First-principles data

HfMoO4 [No. 65], (1 0 0) facet, 6.7-Å-thick slab / DFT (PBEsol) / density of states within about 0.2 eV of the Fermi level: 0.347 states/eV per atom / largest spin moment on one atom: 0.000 μB
RuRhZnSn [F-43m], Ag substituting for Zn, 1 in 8 / DFT (PBEsol) / substitution energy: 1.29 eV
Ca3Pd2Au7 [No. 12], (1 0 0) facet, 9.0-Å-thick slab / MS0 / density of states within about 0.2 eV of the Fermi level: 0.336 states/eV per atom
Hg3PI3 [No. 6] / B3PW91 / computed widest gap near the Fermi level: 1.942 eV / computed gap between filled and empty levels: 1.942 eV